We ran r²SCAN on a sheet of ZrSnS2Se2 (Pm) (1 layer) (remark: doubtful) and found that its E$_{vac}$ − E$_{VBM}$ is 6.4 eV.

We ran MS2 on W substituting for Ta in Pb2AlTaO6 (P4/mmm) (1 in 4) (remark: doubtful: the moment doesn't fit the electron count, so bands are partly filled on this k-mesh) and found that its net spin magnetic moment per cell is 0.777 μB and its max. atomic spin moment m$_{s}$ is 0.476 μB.